| Formula | Space group | Case | experiment | Functional | Remark | Result |
|---|---|---|---|---|---|---|
| Rb2NiVS4 | Fddd | - | - | r2SCAN+rVV10 | - | volumetric mass density 3.31 g/cm³; signed distance to the hull of all other phases (positive above) -16 meV per atom; E_coh 4.17 eV atom⁻¹ |
| Ni9O8F2 | C2/m | - | - | r2SCAN+U | - | signed distance to the hull of all other phases (positive above) 34 meV per atom |
| Ti5MoSi4 | P4/m | - | - | DFT-r2SCAN | - | volume per atom 14.9 Å³/atom |
| Mg3O(BO3)Br | R3m | - | - | DFT-PBE | - | volume per atom 18.3 Å³/atom |
| MnSn(BO3)2 | R-3 | - | density 4.78 g/cm³ (tusionite, dolomite type, calculated from cell, X-ray) | DFT-r2SCAN | - | volumetric mass density 4.80 g/cm³; signed distance to the hull of all other phases (positive above) -23 meV per atom; E_coh 5.87 eV atom⁻¹ |
| Cs4AgAu3 | P4/mmm | - | - | DFT-r2SCAN | - | calculated smallest direct band-gap energy Eg,dir 0.74 eV |
| PdB2S4 | C2/m | - | - | DFT-HSE06 | - | calculated smallest direct band-gap energy Eg,dir 2.74 eV |
| CsNa3Th2F12 | R3 | - | - | DFT-r2SCAN | - | magnetic moment 0.00 Bohr magnetons per atom |
| andreyivanovite (CrFeP) | Pnma | no spin | - | DFT-r2SCAN | - | bulk modulus K 276 GPa |
| Gd2OsIr3 | R-3m | - | - | DFT-r2SCAN | - | magnetic moment 2.21 Bohr magnetons per atom |
| NaDySe2 | R-3m | - | - | DFT-HSE06 | 4f levels left out | calculated smallest direct band-gap energy Eg,dir 3.63 eV |
| Na2Zn(CO3)2 | R-3 | - | - | DFT-r2SCAN | - | magnetic moment 0.00 Bohr magnetons per atom |